Calculated properties

## tetragonal Ca2Rh(100) surface (I4/mcm), 10.4 Å film
PET-MAD-S 1.6 (machine-learned potential) results
surface energy σ: 0.59 J/m2

## orthorhombic InGaPAs(010) surface (Pmm2), 6.1 Å film
HISS results
remark: doubtful: it includes the strain energy of another functional's geometry
surface energy σ: 0.80 J/m2

## tetragonal RuRh2Pt(100) surface (I-4m2), 9.5 Å film
r²SCAN results
surface energy σ: 2.69 J/m2

## B2 VRu(110) surface, 10.5 Å film
HSE06 results
remark: doubtful: it includes the strain energy of another functional's geometry
surface energy σ: 2.37 J/m2

## rhombohedral Rh2Co4Pt(11-20) surface (R3m), 6.5 Å film
PBEsol results
surface energy σ: 2.53 J/m2

## rhombohedral CsICl6(11-20) surface (R-3m), 10.0 Å film
PET-OMat-S (machine-learned potential) results
surface energy σ: 0.01 J/m2

## Ni2HfGe2 (P4/nmm), (100) surface, 7.5 Å film
r²SCAN results
surface energy σ: 1.67 J/m2

## hexagonal LaIrSn(10-10) surface (P-62m), 19.3 Å film
r²SCAN+SOC results
remark: doubtful: it includes the strain energy of another functional's geometry
surface energy σ: 1.17 J/m2

## LiNi2Si (Fm-3m), (110) surface, 5.8 Å film
HISS results
remark: doubtful: it includes the strain energy of another functional's geometry
surface energy σ: 1.36 J/m2

## orthorhombic LaIrAl2(001) surface (Cmcm), 7.3 Å film
SevenNet-0 (machine-learned potential) results
surface energy σ: 0.97 J/m2

## monoclinic SrGeV2O8(100) surface (C2/m), 8.4 Å film
PET-OMat-S (machine-learned potential) results
surface energy σ: 1.59 J/m2

## tetragonal Sr2Ca2Mg(100) surface (I4/mmm), 8.3 Å film
r²SCAN results
remark: doubtful: it includes the strain energy of another functional's geometry
surface energy σ: 0.53 J/m2

## Sr3MnN3 (P63/m), (0001) surface, 5.2 Å film
PBEsol results
surface energy σ: 0.63 J/m2

## monoclinic Sn5Se6(010) surface (C2/m), 18.4 Å film
LDA results
remark: doubtful: it includes the strain energy of another functional's geometry
surface energy σ: 0.60 J/m2

## tetragonal Nb2IrPd(110) surface (P4/mmm), 7.9 Å film
r²SCAN results
surface energy σ: 2.41 J/m2

## monoclinic CoGe2(100) surface (C2/m), 3.6 Å film
LDA results
remark: doubtful: it includes the strain energy of another functional's geometry
surface energy σ: 1.30 J/m2

## orthorhombic YGe(100) surface (Pnma), 3.9 Å film
r²SCAN+rVV10 results
remark: doubtful: it includes the strain energy of another functional's geometry
surface energy σ: 1.80 J/m2

## rhombohedral Rh2Pd3(0001) surface (R-3m), 11.1 Å film
r²SCAN results
surface energy σ: 2.63 J/m2

## orthorhombic CaLa2Pt2PdSn3(110) surface (Amm2), 7.9 Å film
r²SCAN+SOC results
remark: doubtful: it includes the strain energy of another functional's geometry
surface energy σ: 1.15 J/m2

## orthorhombic Mn2PAs(100) surface (Pmn2_1), 9.7 Å film
HSE06 results
remark: doubtful: it includes the strain energy of another functional's geometry
surface energy σ: 0.76 J/m2

## tetragonal Y5ScCu4(110) surface (P4/mmm), 9.7 Å film
PET-OMat-S (machine-learned potential) results
surface energy σ: 0.86 J/m2

## V2MoO6 (P42/mnm), (100) surface, 9.3 Å film
MACE-MPA-0 (machine-learned potential) results
surface energy σ: 0.88 J/m2

## Ti2CrZn (P4/mmm), (110) surface, 4.3 Å film
r²SCAN+rVV10 results
surface energy σ: 2.36 J/m2

## tetragonal Nb5Se4(001) surface (I4/m), 6.8 Å film
LDA results
remark: doubtful: it includes the strain energy of another functional's geometry
surface energy σ: 1.64 J/m2

## cubic Cu3Sn(311) surface (Pm-3m), 10.3 Å film
HSE06 results
remark: doubtful: it includes the strain energy of another functional's geometry
surface energy σ: 1.05 J/m2

## monoclinic Pb3Sn2S5(100) surface (C2/m), 10.6 Å film
r²SCAN results
surface energy σ: 0.41 J/m2

## trigonal IrCo(10-10) surface (P-3m1), 4.6 Å film
PET-OMat-S (machine-learned potential) results
surface energy σ: 2.24 J/m2

## CaAu2GaGe (P4/nmm), (100) surface, 6.4 Å film
PET-OMAD-S (machine-learned potential) results
surface energy σ: 0.83 J/m2

## Sc2CuGa3 (P3m1), (11-20) surface, 10.5 Å film
HISS results
remark: doubtful: it includes the strain energy of another functional's geometry
surface energy σ: 1.59 J/m2

## monoclinic Cs2Cd2SPo2(010) surface (C2/m), 7.1 Å film
HISS results
remark: doubtful: it includes the strain energy of another functional's geometry
surface energy σ: 0.27 J/m2

## orthorhombic SnSi3C(010) surface (Imm2), 5.6 Å film
PET-MAD-S 1.6 (machine-learned potential) results
surface energy σ: 1.35 J/m2

## rhombohedral LuBiO3(11-20) surface (R3c), 11.8 Å film
r²SCAN results
surface energy σ: 1.12 J/m2